Computed values

m-HfO<sub>2</sub> (111) slab in vacuum (P21/c, 5 cation layers), with 1 HF taken up on each face per 49 Å² cell
functional: one-shot HSE06 on r²SCAN+rVV10 orbitals and geometries
remark: not checked against measurements; sensitive to the arrangement of H
IP − IP_bare (each from the bulk valence band edge and averaged over both faces): 0.37 eV